First-principles data

1. ScSi (Cmcm), 0.2 at.% excess Sc: r²SCAN + dilute-defect thermodynamics (remark: this method missed its lab check on diffusion in compounds) Q_eff (E_f + E_m) for diffusion via Sc vacancies, ∥ a, 300 °C 6.03 eV, effective activation energy for diffusion along a via the Sc antisite-vacancy pair at 300 °C (formation + migration) 3.31 eV, effective activation energy for Sc interstitial-mediated diffusion along the a axis at 300 °C (formation + migration) 4.91 eV, effective activation energy for Si interstitial-mediated diffusion along the a axis at 300 °C (formation + migration) 6.49 eV